{"formula": "solution-phase equilibrium [Bi(C6H5O2)(H2O)7]²⁺ ⇌ [Bi(C6H4O2)(H2O)3]⁺ + H⁺ + 4 H2O (solvent: water)", "case": "ligand, in any protonation state: catecholate", "xc": "PBE0-D3(BJ)/SMD//B3LYP-D4 with 12 explicit outer waters", "remark": "the same calculation in ωB97M-V/SMD missed its lab check; the method's mean absolute error on like measurements is 2.2 log units", "pKa at 25 °C": -5.9}
{"formula": "reaction [Au(NO3)(H2O)](aq) ⇌ [Au(NO3)(OH)]⁻(aq) + H⁺(aq)", "case": "ligand, in any protonation state: nitrate", "xc": "r2SCAN-D4/SMD//B3LYP-D4 with 12 explicit outer waters", "remark": "the same calculation in ωB97M-V/SMD missed its lab check; the method's mean absolute error on like measurements is 2.6 log units", "pKa at 25 °C": 3.6}
{"formula": "ionization equilibrium [Mn(C3H3O4)(H2O)4]⁺ ⇌ H⁺ + [Mn(C3H2O4)(H2O)4] in aqueous media", "case": "ligand, in any protonation state: malonate", "xc": "LC-ωPBE-D3(BJ)/SMD//B3LYP-D4 with no outer waters and a literature proton hydration energy", "remark": "the same calculation in ωB97M-V/SMD missed its lab check; the method's mean absolute error on like measurements is 4.1 log units", "pKa at 25 °C": 3.0}
{"formula": "ionization of [Mn(C2H8N2)(H2O)4]²⁺ in water to H⁺ and the conjugate base [Mn(C2H8N2)(OH)(H2O)3]⁺", "case": "ligand, in any protonation state: ethylenediamine", "xc": "r2SCAN-D4/SMD//B3LYP-D4 with 12 explicit outer waters", "remark": "the same calculation in ωB97M-V/SMD missed its lab check; the method's mean absolute error on like measurements is 2.6 log units; a structure keeps a stray imaginary mode", "pKa at 25 °C": 5.9}
{"formula": "[Mn(C6H6O7)(H2O)3](aq) + H2O ⇌ [Mn(C6H5O7)(H2O)4]⁻(aq) + H⁺(aq)", "case": "ligand, in any protonation state: citrate", "xc": "ωB97M-V/C-PCM//B3LYP-D4 with no outer waters and a literature proton hydration energy", "remark": "the same calculation in ωB97M-V/SMD missed its lab check", "pKa at 25 °C": 6.9}